DFT results

When the reaction O-H* + MoO2Cl2 → O-MoO2Cl* + HCl (first ligand exchange) on GaN(0001), with OH on three in four of the top Ga atoms and H2O on the rest (1.05 nm² cell) is calculated with transition-state theory on RPBE//r²SCAN+rVV10 (remark: r2SCAN+rVV10 missed its lab check on barriers; a higher saddle may lie on the way; a lower path may exist; other bonds change too; the polar slab has an unscreened field), the log₁₀ of the rate of crossing the barrier from the gas, per free site, in s⁻¹, at p = 1 Torr and T = 100 °C is -26.4, the log₁₀ of the rate of crossing the barrier from the gas, per free site, in s⁻¹, at p = 1 Torr and T = 200 °C is -20.9, the log₁₀ of the rate of crossing the barrier from the gas, per free site, in s⁻¹, at p = 1 Torr and T = 300 °C is -17.3 and the log₁₀ of the rate of crossing the barrier from the gas, per free site, in s⁻¹, at p = 1 Torr and T = 400 °C is -14.7.
We ran vdW-DF2 on MoCl5(ads) on clean Mo(110) (coverage 0.89 per nm², reacted: split into MoCl (on Mo) and 4 × Cl (on Mo), 4 Mo-Cl bonds opened) (remark: the same calculation in r2SCAN+rVV10 missed its lab check; other products may be lower) and found that its reactive adsorption energy from the gas (negative if exothermic) is -6.63 eV.
We ran PBEsol ΔSCF on r²SCAN+rVV10 geometries on a surface Zn atom (bonded to 3 F and O, and to Cl of the adsorbate; 1.4 Å below the adsorbate-free surface's top heavy atom; Zn-F 1.94 to 2.03 Å, Zn-O 2.09 Å, Zn-adsorbate Cl 2.45 Å) beside reacted HfCl4 (split into Cl3Hf (on F, O and Zn) and Cl (on Zn)) on fluorinated wurtzite ZnO(10-10), with 11.9 F per nm² (surface concentration Γ = 0.75 nm⁻²) (remark: its lab check passed, but had no case like this; the surface is metastable, as it has a lower form; its calibration, in a metal, may not carry over; other products may be lower) and found that its Zn 2p3/2 binding energy (referenced to the vacuum level of the adsorbate-free surface, calibrated to one measured line) is 1028.05 eV.
When the Sc + I system (two neutral atoms in free space) (lowest electronic state found, positive when I carries the partial positive charge) is calculated with scalar-relativistic r²SCAN, the electric dipole moment at an internuclear distance of 0.6 Å is -4.59 D, the electric dipole moment at an internuclear distance of 0.7 Å is -2.99 D, the electric dipole moment at an internuclear distance of 0.8 Å is -2.73 D, the electric dipole moment at an internuclear distance of 0.9 Å is -2.99 D, the electric dipole moment at an internuclear distance of 1 Å is -2.63 D and the electric dipole moment at an internuclear distance of 1.1 Å is 0.17 D.